Formula; Space group; Case; Functional; Remark; Result; observed
Co₃PtGeSi₃; R3, no. 146; -; DFT-PBE; -; volume 12.2 Å³ per atom; -
MgCu2-type SrAl₂; Fd3̄m, no. 227; -; PET-OMAD-S (machine-learned potential); -; volume 22.9 Å³ per atom; -
D022 VPt₃; I4/mmm, no. 139; -; DFT-PBE; not the ground state; "density of states within about 0.2 eV of the Fermi level 0.932 states/eV per atom; mean Fermi velocity 3.016 10⁵ m/s; spin polarisation near the Fermi level 32.60 %; largest spin moment on one atom 0.705 μB; Drude plasma energy (mean over directions) 4.477 eV; Drude plasma energy (in the basal plane) 4.473 eV"; VPt3 (phase not stated): ordered moment 1 μB (for V, 1.7 K, atomically ordered)
NaCl-type yttrium arsenide; -; at p = 4.5 GPa; DFT (r2SCAN); without LO-TO splitting; highest zone-center phonon frequency 196 cm⁻¹; -
B2AsSb; P-4m2; -; DFT-PBE; -; lowest optical phonon at the zone centre (negative if imaginary) 155.7 cm⁻¹; -
ordered Al₀.₂₅Ga₀.₇₅N; Pm, no. 6; -; GLLB-SC; -; calculated band gap 3.62 eV; Al0.25Ga0.75N (alloy): optical gap 4.2 eV (film, nanostructure, 10 K, approximate absorption edge, waveguide layer in GaN quantum dot heterostructure, photoluminescence excitation)
GaNbC₂; P6₃mc, no. 186; biaxially strained by +3% in the (112̄0) plane; HSE06@PBE; -; calculated smallest direct gap 1.510 eV; -
LiAuTe; P6₃/mmc, no. 194; -; PET-MAD-S 1.6 (machine-learned potential); -; formation energy -0.50 eV per atom; -
ordered NiGe₀.₅Si₀.₅; P4/mmm, no. 123; -; DFT-PBE; -; "lattice constant a 2.793 Å; lattice constant c 6.512 Å; density 7.131 g/cm³; mean distance to the nearest neighbour 2.478 Å"; -
BaLaAlO₄; I4mm, no. 107; -; DFT-PBEsol; -; static dielectric constant 27.3; -
MgZn5O6; P3m1; +1% biaxial strain in the (0001) plane; rigid-ion Morse (force field); -; "energy relative to the unstrained cell 1.203 meV/atom; mean in-plane stress, positive in tension 1.611 GPa"; -
Mo2Se3Te; Pmm2; -; PBE+D3(BJ); -; volume 20.9 Å³ per atom; -
Tl3Cl2I; P-6m2; -; RPBE; -; calculated smallest direct gap 2.232 eV; -
PbMnPAs; P3m1, no. 156; -; MACE-MPA-0 (machine-learned potential); -; "elastic constant C11 29.01 GPa; elastic constant C12 32.49 GPa; elastic constant C13 12.44 GPa; elastic constant C33 43.45 GPa; elastic constant C44 8.76 GPa"; -
cubic Cs3AlF6; Fm-3m; +0.5% uniaxial strain along [110]; PBE0@PBE; -; calculated band gap 9.58 eV; -
Cu₂InScO₄; P2/m, no. 10; -; DFT-PBEsol; -; mean distance from the Sc site to its 6 nearest neighbours 2.125 Å; -
TaNb7N8; Fmm2; -3% uniaxial strain along [001]; PET-MAD-S 1.6 (machine-learned potential); -; "energy relative to the unstrained cell 14.09 meV/atom; uniaxial stress, positive in tension -14.11 GPa"; -
Ga3TeSeS; -; sheet; DFT (LDA); -; ionization potential 5.68 eV; -
Sn2S3Se; Cm; at 3 GPa; r²SCAN+D3(BJ); -; volume 22.0 Å³ per atom; -
scotlandite (lead(II) sulfite); -; +2.25% equibiaxial strain in (010), other strain components zero; LAK; -; hole mass (harmonic mean over directions) 2.993 m_e; -
Mg₂PBr; P3m1, no. 156; biaxially strained by -2.4% in the (0001) plane; DFT-PBE; without LO-TO splitting; highest zone-center phonon frequency 334 cm⁻¹; -
ordered In₀.₇₅Ga₀.₂₅P; R3m, no. 160; +1% axial strain in the [0001] direction; DFT-PBE; -; "energy relative to the unstrained cell 0.785 meV/atom; uniaxial stress, positive in tension 1.070 GPa"; -
GaS (gallium(II) sulfide); Fm3̄m, no. 225; -; PBE+D3(BJ); -; formation energy -0.53 eV per atom; GaS (P63/mmc): formation enthalpy -194.1 kJ/mol (298 K)
ordered Si₀.₅Ge₀.₂₅Sn₀.₂₅; P3m1, no. 156; -; DFT (r2SCAN); -; volume 24.2 Å³ per atom; -